At the r2SCAN+U level, Ba2LaFeO6 (Fm-3m) shows a dNN(Fe–O) of 1.88 Å, a dNN(La–O) of 2.33 Å and a dNN(Ba–O) of 2.98 Å. According to DFT-r2SCAN, Cs₂TmLuO₄ (P3̄m1) has a dNN(Lu–O) of 2.28 Å, a dNN(Tm–O) of 2.28 Å and a dNN(Cs–O) of 3.05 Å. According to DFT-r2SCAN, HfRuRhIn (F4̄3m) has a dNN(Hf–Rh) of 2.78 Å and a dNN(Ru–In) of 2.78 Å. According to DFT-r2SCAN, CuZn2 (Pnma) has a dNN(Cu–Zn) of 2.59 Å. At the r2SCAN+rVV10 level, Cs₆H₅I (C2/m) shows a dNN(Cs–H) of 2.96 Å and a dNN(Cs–I) of 3.65 Å. According to DFT-r2SCAN, GaP₂O₆F (C2/c) has a dNN(P–O) of 1.48 Å, a dNN(Ga–O) of 1.90 Å and a dNN(Ga–F) of 2.10 Å. At the r2SCAN+rVV10 level, K₂Cu₂TiTe₄ (C222) shows a dNN(Cu–Te) of 2.60 Å, a dNN(Ti–Te) of 2.61 Å and a dNN(K–Te) of 3.65 Å. At the DFT-r2SCAN level, Ca3IrC4 (C2/m) shows a C–C nearest-neighbor distance of 1.29 Å, a dNN(Ir–C) of 1.96 Å and a dNN(Ca–C) of 2.54 Å.